Simulation summary

Zn2SeTe [I-42d] by PBEsol => E_f -0.52 eV atom⁻¹